MgZnPI [P3m1] was studied in PBEsol, where its softest optical mode frequency at q = 0 (negative if unstable) equals 59.04 cm^-1.